Calculated properties

1. Rb₂ReF₆ [P3̄m1], on the lattice of K2ReF6: AM05 magnetization M 0.33 μB per atom